Simulation summary

hexagonal CaRh3Si2 (P6/mmm, #191) | r²SCAN | EFG tensor eigenvalue V_zz for Ca: 1.62 ×10²¹ V/m² | η of the EFG at Ca: 0.00 | size of the Ca NMR quadrupolar coupling C_Q: 1.60 MHz | max. NQR freq. (Ca): 0.342 MHz | EFG tensor eigenvalue V_zz for Rh: 6.48 ×10²¹ V/m² | η of the EFG at Rh: 0.12
triclinic C15H16N4O (P-1, #2) | r2SCAN+rVV10 | closest H–N contact distance: 1.03 angstrom | closest C–H contact distance: 1.08 angstrom | closest C–O contact distance: 1.24 angstrom | closest C–N contact distance: 1.31 angstrom | d_NN(N–N): 1.34 angstrom | d_NN(C–C): 1.39 angstrom